compound	symmetry	system	method	remark	surface energy [J/m²]	measured
ordered PbS0.5Se0.5(11-20) slab	R-3m	slab thickness = 8.5 Å	DFT-PBEsol	-	0.36	-
B20 RuGe	P213	(001) surface, 7.2 Å film	PET-OMat-S (machine-learned potential)	-	1.63	-
rock-salt KI(001) slab	-	slab thickness = 14.4 Å	DFT-PBE	-	0.08	surface energy = 0.139 J/m² ((001) face, extrapolated to 0 K, cleavage or contact angle)
LaBi2 intermetallic	Cmce	(110)-oriented surface, slab thickness = 4.6 Å	vdW-DF-cx	doubtful: it includes the strain energy of another functional's geometry	0.65	-
Ge1 Pb1 Sn2(11-20) slab	P3m1	slab thickness = 4.5 Å	DFT-PBEsol	-	0.48	-
SnGeO4	P21/c	(001) surface, 7.4 Å film	RPBE	doubtful: it includes the strain energy of another functional's geometry	1.05	-
magnesium zinc oxide Mg5ZnO6	C2/m	(100)-oriented surface, slab thickness = 6.4 Å	SevenNet-l3i5 (machine-learned potential)	-	0.86	-
β-WB(001) slab	Cmcm	slab thickness = 6.2 Å	DFT-r2SCAN	doubtful: it includes the strain energy of another functional's geometry	3.54	-